Calculated properties

Q: What does GGA-PBEsol give for the (010) surface of Sr2CoReO6 [P21/c] (11.0 Å film) (remark: not the ground state)?
A: The magnetization M is 0.20 μB per atom.

Q: What does GAM give for Mn2Hf3S8 [C2/m]?
A: The volume per atom is 22.3 Å³/atom.

Q: What does HSE06 give for the (110) face of Lu5Ir2 [C2/c] (11.6 Å film)?
A: The electronic density of states near the Fermi level (within about 0.2 eV) is 0.585 states/eV per atom.

Task: estimate the r²SCAN result for a neutral magnesium-site vacancy (V_Mg) in MgRh2NiC [P4/mmm] (30-atom cell).
Answer: electronic density of states near the Fermi level (within about 0.4 eV) 0.584 states/eV per atom

Q: What does DD-r²SCANH give for Cs2TeCl4I2 [I4/mmm]?
A: The theoretical width of the largest electronic gap close to EF is 3.383 eV and the theoretical E_LUMO − E_HOMO is 3.383 eV.

Q: What does GGA-PBEsol give for ZnCdHg2S3Se [Pm]?
A: The bulk modulus is 61 GPa.

Q: What does r²SCAN give for the (11-20) face of Ta2CN [P-6m2] (6.0 Å film)?
A: The mean nearest-neighbour (NN) spacing is 2.105 angstrom, the slab thickness d between the centres of the outermost atoms is 4.226 angstrom and the closest atom–atom distance is 2.024 angstrom.

Q: What does TM give for a neutral tantalum-site vacancy (V_Ta) in Ba3Ta2O7 [I4/mmm] (24-atom cell)?
A: The electronic density of states near the Fermi level (within about 0.4 eV) is 0.350 states/eV per atom.